1. Ag5Sn, (010) film, about 9 Å thick ({110} on the underlying cubic axes), with In for the outermost Ag: r2SCAN work function 3.92 eV